We ran PBE0-D3(BJ)/SMD//B3LYP-D4 on aqueous-phase silicon–oxygen bond cleavage by HF in hydrogen silsesquioxane modeled as the SiH$_{2}$(OSiH$_{3}$)–OSiH$_{3}$ cluster (3 further explicit waters, etchant at 1 mol/L, associative path) (remark: this method missed its lab check) and found that its Gibbs free energy barrier at 25 °C (largest rise from the reactants or any preceding minimum) is 50.4 kJ/mol and its log10(k$_{Eyring}$/s⁻¹) per bond at 25 °C with 1 mol/L etchant is 4.0.
We ran rev-vdW-DF2 on SiH$_{4}$/Mo(111) (remark: some starts fell apart, so it may be short-lived) and found that its minimum adsorbate–surface Si–Mo distance is 2.61 Å, its minimum adsorbate–surface H–Mo distance is 1.84 Å and its longest silicon-hydrogen bond length in the adsorbate is 1.81 Å.
We ran ωB97M-V//PBE0-D3(BJ) on gaseous [Cu(NEtMe)]2 and found that its ground-state 2S+1 is 1.
When the argon–scandium neutral-atom pair in isolation (lowest electronic state found, classical scattering by the repulsive part of the potential, by centre-of-mass energy) is calculated with scalar-relativistic PBE0 (remark: not checked against measurements), the transport cross-section σ$_{tr}$ at E = 100 eV is 3.58 Å², the transport cross-section σ$_{tr}$ at E = 300 eV is 2.00 Å², the transport cross-section σ$_{tr}$ at E = 1000 eV is 0.938 Å² and the transport cross-section σ$_{tr}$ at E = 3000 eV is 0.413 Å².
We ran ωB97M-V/SMD//B3LYP-D4 on the aqueous reaction H2O2 + Si(OH)(OSiH3)3 → H2O + Si(OOH)(OSiH3)3 (undissociated molecules at 1 mol/L in pure water, no explicit solvent) (remark: checked against only a few measurements) and found that its Gibbs free energy change for the reaction at 25 °C is 24.6 kJ/mol and its reaction energy (electronic, no ZPE or thermal corrections) is 11.9 kJ/mol.
When the etch step (*Si)2(*SiH)GeF + HF(g) + H2O(g) → (*Si)2GeF2 + *SiH2 + H2O(g) (HF breaking the Ge-Si dimer bond, with H2O as the proton's relay; Ge in place of the reacting Si atom) on Si(100)-(2×1):H with one H on each dimer atom (1.18 nm² cell) is calculated with RPBE//r²SCAN+rVV10 (remark: r2SCAN+rVV10 missed its lab check on barriers), the E$_{a}$ from the adsorbed state is 1.84 eV, the apparent activation barrier relative to the separated reactants is 1.43 eV and the reverse activation energy from the adsorbed products is 1.59 eV.
When the reaction Si-C + NH3 → Si-NH2 + H-C of one molecule with one Si-C bond in amorphous Si$_{28}$B$_{24}$N$_{54}$C$_{8}$H$_{10}$ cell representing SiBCN with 8 at.% H (at one 1.81 Å bond picked as typical, with the attacked Si bonded to 2 N and 2 C, and the leaving C to 2 B and 2 Si at angles of 81°, 104° and 132° to the bond) is calculated with PBE0-D3(BJ) on r²SCAN+rVV10 geometries (remark: the glass is a bond-switching model; this glass's gap and easiest reactions may be those of defects; the attacked bond doesn't fully break), the calculated zone-center band gap of the transition-state supercell is 4.05 eV and the calculated supercell band gap at Γ in the product state is 4.18 eV.
We ran PBEsol + Boltzmann transport on Cu3Ti-type SnCu$_{3}$ (with the a axis shorter than b) (remark: the same calculation in r2SCAN missed its lab check) and found that its ρ$_{a}$(373 K), phonon-limited is 6.67 micro-ohm cm, its ρ$_{ph}$ along the b axis at 373 K is 7.58 micro-ohm cm, its phonon-limited electrical resistivity along c at 373 K is 8.44 micro-ohm cm and its phonon-limited electrical resistivity at 373 K, averaged over directions is 7.49 micro-ohm cm.